DFT results

At the DFT (LDA) level, copper indium telluride (Pmn2₁, No. 31) (remark: doubtful: it includes the strain energy of another functional's geometry) shows a total energy with respect to the I4̄2d structure of 47.74 meV/atom.

According to DFT (r2SCAN), BaAg₂Si₂ (I4/mmm, No. 139) (+1% biaxial strain in the (110) plane) (remark: without LO-TO splitting) has a highest phonon wavenumber at q = 0 (without LO–TO splitting) of 346 cm-1.

At the hybrid DFT (HSE06) level, Si₃GeSn₂ (I4̄m2, No. 119) shows a calculated minimum direct band gap of 0.859 eV.

At the PET-OMAD-S (machine-learned potential) level, GaAl4As3N2 (R3m) shows a C44 of 37.19 GPa, a ν (Hill average) of 0.325, a Vickers hardness H_V from an empirical formula of 5.209 GPa, an aggregate compressional wave velocity V_P of 5.718 km/s, a S-wave velocity of the polycrystalline material of 2.913 km/s and a θ_D^el of 373.7 K.